Calculated properties

WVF6 [R-3] | r²SCAN+U | cell volume per atom 14 Å3/atom
SnBiSe [P3m1] | r²SCAN+rVV10 | cell volume per atom 30 Å3/atom